First-principles data

Br4NaTl3 (Cmmm) / DFT (PBEsol) / G_VRH: 7.90 GPa / VRH Young's modulus: 21.02 GPa / isotropic Poisson ratio (VRH): 0.330
Co5Fe4HfZr2 (P1) / PET-OMat-S (machine-learned potential) / G_VRH: 59.61 GPa / VRH Young's modulus: 154.5 GPa / frequency of the highest optical mode at Γ in the computed cell: 331.9 cm⁻¹ / ΔH_mix relative to HfZr2Co9 (R-3m) and HfZr2Fe9 (R-3m): -7.474 meV atom⁻¹ / isotropic Poisson ratio (VRH): 0.296 / isotropic aggregate V_P: 4.782 km/s
ordered GaP0.8Sb0.2 (Cm) / SevenNet-0 (machine-learned potential) / G_VRH: 27.45 GPa / VRH Young's modulus: 72.60 GPa / isotropic Poisson ratio (VRH): 0.322 / empirically estimated Vickers hardness: 4.146 GPa / isotropic aggregate V_P: 4.846 km/s / polycrystalline shear wave velocity: 2.482 km/s
AlMo2W3 (Cm) / EAM (force field) / G_VRH: 106.0 GPa / VRH Young's modulus: 277.6 GPa / frequency of the highest optical mode at Γ in the computed cell: 313.7 cm⁻¹ / ΔH_mix relative to Mo5Al (C2/m) and W5Al (C2/m): -10.37 meV atom⁻¹ / isotropic Poisson ratio (VRH): 0.309 / isotropic aggregate V_P: 5.384 km/s
Br6CsFrMn2 (P-6m2) / LDA+U (remark: not the ground state) / G_VRH: 8.18 GPa / VRH Young's modulus: 21.67 GPa / frequency of the highest optical mode at Γ in the computed cell: 238.4 cm⁻¹ / max. atomic spin moment m_s: 4.577 μ_B / isotropic Poisson ratio (VRH): 0.326 / isotropic aggregate V_P: 2.466 km/s
ordered ScTiCu4In1.5Ga0.5 (I4/mmm) / PET-OMat-S (machine-learned potential) / G_VRH: 19.52 GPa / VRH Young's modulus: 54.38 GPa / frequency of the highest optical mode at Γ in the computed cell: 252.2 cm⁻¹ / ΔH_mix relative to ScTiCu4In2 (P4/mmm) and ScTiCu4Ga2 (P4/mmm): 8.640 meV atom⁻¹ / isotropic Poisson ratio (VRH): 0.393 / isotropic aggregate V_P: 3.952 km/s
half-Heusler AsCoTi / SevenNet-l3i5+D3(BJ) (machine-learned potential) / G_VRH: 51.27 GPa / VRH Young's modulus: 136.7 GPa / elastic constant C11: 195.9 GPa / elastic constant C12: 107.2 GPa / elastic constant C44: 56.47 GPa / isotropic Poisson ratio (VRH): 0.333
ordered SnCd0.25Hg0.75S2 (P-3m1) / PET-OMat-S (machine-learned potential) / G_VRH: 8.37 GPa / VRH Young's modulus: 21.28 GPa / elastic constant C11: 69.96 GPa / elastic constant C12: 20.29 GPa / elastic constant C13: 2.64 GPa / elastic constant C33: 9.70 GPa